Computed values

GaGd$_4$S$_9$Sb [Aea2], 121Sb Mössbauer parameters by DFT (r2SCAN) → isomer shift at Sb nuclei (InSb standard) -4.54 mm/s, electric quadrupole interaction parameter eQV_zz for antimony 11.22 mm/s, V$_{zz}$ at the Sb nucleus -25.6 ×10²¹ V/m², EFG asymmetry (Sb) 0.67
Al$_3$Ir$_2$Sr$_2$ [C2/m] by DFT (r2SCAN) → DOS at E$_F$ 0.51 per eV per atom